r²SCAN predicts that La₄Si₃ (P1̄) has a formation energy of -0.7 eV per atom. HSE06 predicts that Hg₂SiSe₄ (I4̄) has a calculated least direct gap of 1.73 eV and a calculated band gap with spin-orbit coupling of 1.60 eV. r²SCAN predicts that SrHg₄ (Imma) has a share of sunlight that a flat surface absorbs of 30 %, a plasmonic quality −ε1/ε2 at 350 nm of 0.95, a reflectance at 350 nm of 61 %, a transmittance of daylight through a film 10 nm thick of 33 % and a contrast of the reflectance between polarisations at 350 nm of 12 points. optB86b-vdW gives NbHSeS (P6₃mc) a density of 5.31 g/cm³ and an energy above competing phases of 2 meV/atom. r²SCAN gives Na₂Mg(CO₃)₂ (P3̄) a calculated least direct gap of 5.29 eV. r²SCAN gives Fe₃AlH (Pm3̄m) a formation energy of -0.1 eV per atom. HSE06 gives Ga₈P₆Se₂S (C222₁) a calculated least direct gap of 2.44 eV, a density of 4.22 g/cm³ and an energy above competing phases of 6 meV/atom. DD-r²SCANH with spin-orbit coupling predicts that RbSn2Cl5 (I4/mcm) has an excess of the least direct gap over the band gap by DD-r2SCANH of 0.09 eV. a calculation of effective masses (r²SCAN on HSE06+D3's structure, without spin-orbit coupling) gives InSb₂S₄Cl (C2/m) a mean hole mass of 1.08 mₑ, a density-of-states mass of the electrons of 0.96 mₑ, an electron mass in the lightest direction of 0.20 mₑ, an electron mass in the heaviest direction of 1.91 mₑ, an electrons' distance to the next band at their edge of 0.29 eV and a density-of-states mass of the holes of 1.94 mₑ. r²SCAN gives B3 silver bromide a formation energy of -0.4 eV per atom. Experimentally, AgBr (Fm-3m) has a formation enthalpy of -100 kJ/mol (298 K). r²SCAN predicts that SrTiGe₃ (P6₃/mmc) has a formation energy of -0.5 eV per atom. r²SCAN+rVV10 predicts that BiSbS₂I₂ (Pmn2₁) has a density of 5.89 g/cm³, an energy above competing phases of -1 meV/atom and a cohesive energy of 2.84 eV/atom.